Calculated properties

## AlN [F4̄3m]
hybrid DFT (HSE06) results
computed band gap: 4.6 eV
experiment: band gap = 5.34 eV (zincblende)